Y3Ni6Al2 (Im-3m), r2SCAN structure | HSE06 | ρ₀λ figure of merit in the constant-mean-free-path approximation 27.1 ×10⁻¹⁶ Ω m²